r2SCAN gives F1 Nb1 O3 Zn1 [C2/m, No. 12] (at 300 K) a cutoff frequency for 50% of the phonon heat transport in 100 nm grains of 80 1/cm and a cutoff frequency for 90% of the phonon heat transport in 100 nm grains of 331 1/cm.
r²SCAN+rVV10 predicts that HfRb$_2$BrCl$_5$ [#107] has an ω$_{max}$ of 334 1/cm, a highest Γ-point LO phonon wavenumber of 334 1/cm, a first moment of the normalized phonon density of states of 129 1/cm, a Debye temperature from the mean phonon frequency of 248 K, a widest phononic band gap of 71 1/cm and a ZPVE of 24.1 meV per atom.
r2SCAN gives Ag$_2$Sr$_5$O$_8$ [#139] a frequency of the strongest IR mode of 527 1/cm, an IR intensity of the most intense mode of 2904 km/mol, a total infrared intensity of 7475 km/mol and a max. polar LO freq. of 600 1/cm.
r2SCAN predicts that half-Heusler HfIrSb [F-43m] (at 600 K) has a median heat-carrier MFP of 25 nm, a median speed of heat-carrying phonons of 2.2 km s⁻¹ and a median τ$_{ph}$ (heat carriers) of 11 ps.
r²SCAN + spin-orbit coupling gives electrons in BaTe3O8 [C2/c] a thermopower at 900 K for a doping level of 1e+18 cm⁻³ of -714 uV/K, a thermopower at 900 K for a doping level of 1e+19 cm⁻³ of -515 uV/K, a thermopower at 900 K for a doping level of 1e+20 cm⁻³ of -319 uV/K and a thermopower at 900 K for a doping level of 1e+21 cm⁻³ of -130 uV/K.
r2SCAN gives PtNa$_2$O$_2$ [#71] (temperature: 600 K) a frequency at 50% cumulative lattice thermal conductivity of 88 1/cm and a frequency at 90% cumulative lattice thermal conductivity of 198 1/cm.
HSE06 + spin-orbit coupling gives electron carriers in HfMgO$_3$ [#161] a thermopower at 600 K for a doping level of 1e+18 cm⁻³ of -775 uV/K, a thermopower at 600 K for a doping level of 1e+19 cm⁻³ of -577 uV/K, a thermopower at 600 K for a doping level of 1e+20 cm⁻³ of -385 uV/K and a thermopower at 600 K for a doping level of 1e+21 cm⁻³ of -213 uV/K.
r2SCAN predicts that RuInO$_4$ [#14] (temperature: 300 K) has a cutoff frequency for 50% of the phonon heat transport in 100 nm grains of 108 1/cm and a cutoff frequency for 90% of the phonon heat transport in 100 nm grains of 244 1/cm.